Simulation summary

Within r²SCAN on a learned potential's geometries, an additional He atom in a-Ti35Si22N43 (averaged over cells) (remark: a learned potential made the glass) is found to have a mean jump length along the easiest percolating path of 2.1 Å.